Crystal  Symmetry  System  Theory  Remark  Result
BaRh3Sn2  P6/mmm  biaxially strained by -1% in the (11-20) plane  r2SCAN+SOC  -  mean density of states in a window of roughly ±0.2 eV centred on EF 0.321 states/eV per atom; average in-plane normal stress (+ tensile, − compressive) -2.459 GPa
AgVS2  R3m  -  LDA  -  mean density of states in a window of roughly ±0.2 eV centred on EF 0.490 states/eV per atom; avg. Fermi velocity vF 3.495 10⁵ m/s
Co2RhNi2Al5  P4mm  -  PBEsol  doubtful  mean density of states in a window of roughly ±0.2 eV centred on EF 0.534 states/eV per atom; spin polarization near the Fermi level -0.17 %; max. atomic spin moment ms 0.336 Bohr magnetons
MgTi3Fe4  R-3m  -  r2SCAN  doubtful  mean density of states in a window of roughly ±0.2 eV centred on EF 0.653 states/eV per atom; spin polarization near the Fermi level -13.66 %; max. atomic spin moment ms 2.416 Bohr magnetons